NaCl-type SnP | PBE+D3 (remark: doubtful: it includes the strain energy of another functional's geometry) | heat of formation -0.05 eV/atom
AuBi2Sb2 (space group #41) | MACE-MPA-0 (machine-learned potential) | heat of formation 0.05 eV/atom
zincblende SnGe | DFT (PBEsol) | heat of formation 0.03 eV/atom
MnZnTe2 (space group #115) | WC (remark: doubtful: it includes the strain energy of another functional's geometry) | heat of formation -0.11 eV/atom
Cd2SSe (space group #186) | DFT (PBEsol) | heat of formation -0.58 eV/atom
Er2VC2 (space group #62) | DFT (PBE) | heat of formation -0.34 eV/atom
SnPb9Si6 (space group #156) | MS2 (remark: doubtful: it includes the strain energy of another functional's geometry) | heat of formation 0.55 eV/atom
Cd2AsCl (space group #160) | rVV10 (remark: doubtful: it includes the strain energy of another functional's geometry) | heat of formation -0.43 eV/atom
LiNbO3 (space group #148), ordering with R3 symmetry, 57% of pairs unlike | DFT (PBE) (remark: doubtful: it includes the strain energy of another functional's geometry) | heat of formation -2.49 eV/atom [experimental value: LiNbO3 (R3c): formation enthalpy = -1338 kJ/mol]
CSi5 (space group #156) | DFT (PBE) | heat of formation 0.27 eV/atom
Ca2MnCoO6 (space group P4/mmm) | DFT (PBEsol) | heat of formation -2.06 eV/atom
Fe3CoNi8 (space group Pmmm) | DFT (PBE) (remark: doubtful: it includes the strain energy of another functional's geometry) | heat of formation -0.06 eV/atom